Q: What does r2SCAN give for B4 Mo2 Ti3 W1 (Amm2, No. 38)?
A: The bare plasma frequency ωpl is 3.91 eV, the RMS Fermi velocity is 4.41 ×10⁵ m/s, the ρλ is 14.7 ×10⁻¹⁶ Ω m², the minimum unscreened plasma frequency is 3.04 eV, the maximum plasma frequency is 5.23 eV and the resistivity scaling figure of merit ρλ for the best axis is 8.38 ×10⁻¹⁶ Ω m².

Q: What does r2SCAN give for Ru1 Ti1 V2 (Immm, No. 71)?
A: The real part of the dielectric function at 633 nm is 9.1 and the Im(ε) at 633 nm is 33.

Q: What does r2SCAN give for Sc2Nb2C3 (C2/m)?
A: The interband part of Im ε(ω) at a photon energy of 3 eV is 11 and the interband part of Im ε(ω) at a photon energy of 5 eV is 9.0.

Task: estimate the r2SCAN result for Ag1 Mg1 Sr4 (P21/m, No. 11).
Answer: formation energy per atom -0.06 eV atom⁻¹